First-principles data

reaction RuO3F2(g) → RuO2F2(g) + O(g)
functional: CCSD(T)//ωB97X-D3(BJ)
remark: not checked against measurements; some of this molecule's thresholds have a large triples correction
bond cleavage energy at 0 K: 1.90 eV

gas-phase dissociation RhCp(CO)(CNMe) → Rh(CO)(CNMe) + Cp, CNMe: methyl isocyanide
functional: ωB97M-V//ωB97X-D3(BJ)
remark: not checked against measurements
bond cleavage energy at 0 K: 3.38 eV

gas-phase dissociation InMe(OtBu) → In(OtBu) + CH3
functional: ωB97M-V//ωB97X-D3(BJ)
remark: not checked against measurements
bond cleavage energy at 0 K: 0.68 eV

reaction CuCl2(g) → CuCl(g) + Cl(g)
functional: B2GP-PLYP-D3(BJ)//ωB97X-D3(BJ)
remark: not checked against measurements; the double hybrid and the other functionals disagree
bond cleavage energy at 0 K: 1.84 eV